First-principles data

[r2SCAN meta-GGA] MoWVSnS8 (Cm): density of states within about 0.4 eV of the Fermi level = 0.209 states/eV per atom, spin polarisation near the Fermi level = 34.48 %, largest spin moment on one atom = 1.236 μB
[r2SCAN+SOC] Li4RuH6 (R-3c), neutral Ru-on-Li antisite (8-fold site), 44-atom cell: net spin moment of the cell = 0.995 μB, largest spin moment on one atom = 0.698 μB, largest orbital moment on one atom, in size = 0.014 μB
[HSE06 hybrid DFT] LaRhGe2 (Cmcm): density of states within about 0.2 eV of the Fermi level = 0.393 states/eV per atom
[r2SCAN meta-GGA] CuSO4 (P-42c), (101) surface, 11.8 Å film: net moment = 0.2 μB per atom
[DFT (PBEsol)] Au2SnSb(11-20) slab (R3m), 8.3 Å slab: mean distance to the nearest neighbour = 2.742 Å, distance between the film's outermost nuclei = 6.636 Å, shortest distance between two atoms = 2.688 Å
[DFT (PBEsol)] MgPtPdAu (Pmmm), neutral Au vacancy, 32-atom cell: density of states within about 0.4 eV of the Fermi level = 0.601 states/eV per atom
[r2SCAN meta-GGA] Ca2Rh (Fm-3m), Pt dopant on a Rh site (Pt_Rh), 1 of 16 replaced: lattice constant a = 6.884 Å, mean distance from the doped site to its 8 nearest neighbours = 3.010 Å, change in volume per atom = 0.213 %
[PBEsol+DMFT] nickel sulphate (Cmcm) (remark: not the ground state): largest lasting moment of a d shell in the paramagnet = 1.885 μB, largest instantaneous moment of a d shell = 1.916 μB
[PET-OMat-S (machine-learned potential)] Sc2Pd3PtZn3 (Cm): shear modulus (Hill average) = 38.97 GPa, Young's modulus (Hill average) = 105.5 GPa, highest zone-centre vibration of the computed cell = 241.6 cm⁻¹, energy of mixing from Sc2Pt4Zn3 and Sc2Pd4Zn3 in the C2/m structure = -7.915 meV/atom, Poisson's ratio (Hill average) = 0.354, longitudinal speed of sound in a polycrystal = 4.323 km/s
[HSEsol] MgCdHg3S5(11-20) slab (R3m), 8.3 Å slab: ionization potential = 6.4 eV
[HSE06 hybrid DFT] RuZn4(110) slab (I4/m), 4.4 Å slab (remark: doubtful: it includes the strain energy of another functional's geometry): surface energy = 1.1 J/m²
[DFT (PBEsol)] YCu6Ga6 (C2/m), neutral Cu vacancy (V_Cu) (site 2 of 2), simulation box of 26 atoms: density of states within about 0.4 eV of the Fermi level = 0.285 states/eV per atom
[vdW-DF2] In4P2AsSb(11-20) slab (P3m1), 8.6 Å slab: ionization potential = 5.3 eV
[r2SCAN meta-GGA] KAuBr3(100) slab (C2/m), 5.4 Å slab: surface energy = 0.2 J/m²
[rMS-RPBEl] Mg7In2Ga2 (C2/m), (100) surface, 10.3 Å film (remark: doubtful: it includes the strain energy of another functional's geometry): surface energy = 0.7 J/m²
[HSE06 hybrid DFT] CsVS2 (C2/c): net moment = 0.0 μB per atom
[DFT (PBEsol)] AlB2-type vanadium diboride (P6/mmm), Ta dopant on a vanadium site (Ta_V), 1 of 8 replaced: density of states within about 0.4 eV of the Fermi level = 0.393 states/eV per atom
[DFT-LDA] ZrSSe (Pmn2_1), isolated sheet, layer count 2: calculated smallest direct gap = 0.669 eV
[HSE06 hybrid DFT] Sr8TeSe5 (C2/m): calculated band gap = 0.0 eV
[HSE06 hybrid DFT] CrRuIrGa, (110)-oriented film, roughly 10 Å in thickness, outermost Cr sites occupied by Mo: net moment = 0.4 μB per atom
[r2SCAN meta-GGA] dilithium metasilicate (Cmc2_1), Al dopant on a Si site (Al_Si), 1 of 6 replaced: lattice constant a = 9.307 Å, lattice constant b = 5.395 Å, lattice constant c = 4.697 Å, mean distance from the doped site to its 4 nearest neighbours = 1.745 Å, change in volume per atom = 1.119 %
[r2SCAN meta-GGA] CoPt2Al4 (R-3m): energy of formation = -0.9 eV per atom
[DFT (PBEsol)] Ba2Pb2Ta3NbO12 (I4mm): density of states within about 0.4 eV of the Fermi level = 0.327 states/eV per atom, energy of mixing from BaPbTa2O6 and BaPbNb2O6 in the P4/mmm structure = -3.997 meV/atom
[r2SCAN meta-GGA] Fe4Pt4Ni (I4/mmm) (remark: without LO-TO splitting): top optical phonon = 242 cm⁻¹
[DFT-LDA] HfZrNb2S8 (C2/m), Br dopant on a S site (Br_S) (site 1 of 4), 1 of 16 replaced (remark: doubtful: it includes the strain energy of another functional's geometry): substitution energy = -0.4 eV
[HSE12] GaAlBi2 (I-42d): calculated band gap = 0.0 eV
[r2SCAN+SOC] Ag8Sn3 (C2/m): volume = 19 Å³ per atom
[PET-MAD-S 1.6 (machine-learned potential)] Ca2RuIr3Si4 (P-4m2), La dopant on a Ca site (La_Ca), 1 of 8 replaced: substitution energy = -0.7 eV
[PBEsol+DMFT] Mg3Hf2TiN6, (100)-oriented film, ~13 Å thick, indexed on the ordered crystal's axes: largest lasting moment of a d shell in the paramagnet = 0.040 μB, largest instantaneous moment of a d shell = 1.310 μB
[DFT (PBEsol)] RhBiS (P213): onset of strong absorption (10 per μm) = 0.972 eV, reflectance at 589 nm = 51.38 %, refractive index at 589 nm = 3.771, extinction coefficient at 589 nm = 2.875, refractive index at 193 nm = 1.594, extinction coefficient at 193 nm = 1.759
[r2SCAN meta-GGA] AuBiAs (P2_13), neutral interstitial Bi (Bi_i), simulation box of 24 atoms: largest shift of a host atom = 2.307 Å
[r2SCAN0] La3NbO7 (Cmcm), neutral Nb vacancy (V_Nb), simulation box of 44 atoms: calculated gap between filled and empty levels = 0.000 eV, net spin moment of the cell = 5 μB, largest spin moment on one atom = 0.897 μB